Simulation summary

According to HSE06, a randomly substituted solid solution of Ca2Ge0.5Si0.5O4 [Pnma] has a calculated E_gap of 5.62 eV.
At the r²SCAN+rVV10 level, Ba2HfTe2S2(100) [I4/mmm] (top layer Ba2HfTe2S2, then Ba2HfTe2S2) shows a filled surface-state position with respect to the VB maximum of 0.22 eV and a scalar surface stress ½ Tr f (positive if tensile) of 0.9 N/m.